Computed values

HgSrF4 (space group P4/mmm, #123) was studied in DFT-LDA (remark: doubtful), where its harmonic average of the effective mass of holes over crystal directions equals 2.333 m_0. Within LMBJ, GaInBP3 (space group Imm2, #44) is found to have a harmonic average of the effective mass of holes over crystal directions of 0.301 m_0.